## C₁₁H₁₁Cl₂N₃O₃ (P1̄)
r²SCAN+rVV10 results
E_f: -0.30 eV atom⁻¹

## Cu1 Hf1 Ti1 (I4mm)
r²SCAN results
E_f: -0.12 eV atom⁻¹

## Sr12Ti8O27 (P-1)
r²SCAN+U results
E_f: -3.36 eV atom⁻¹

## Bi3 O32 V16 (P1)
r²SCAN+U results
E_f: -2.35 eV atom⁻¹

## Cr1 Ni4 Sc1 (F4̄3m)
r²SCAN results
E_f: -0.25 eV atom⁻¹

## W2AlGe3 (P4mm)
r²SCAN results
E_f: 0.03 eV atom⁻¹

## Mg2 Ni9 Sc1 (R3̄m)
r²SCAN results
E_f: -0.22 eV atom⁻¹

## RbCrIO6 (C2)
r²SCAN results
E_f: -1.26 eV atom⁻¹